When Mg on Hf's site next to Sr on Hf's site in HfZrO4 (space group Pc) (an ordered alloy) is calculated with HSE06 (remark: the host may rearrange around Mg_Hf–Sr_Hf(-2)), the metastable (-1/-2) defect level above the top of the valence band is 0.97 eV, the metastable (-1/-2) defect level below the bottom of the conduction band is 4.61 eV, the metastable (-2/-3) defect level above the top of the valence band is 2.25 eV and the metastable (-2/-3) defect level below the bottom of the conduction band is 3.33 eV.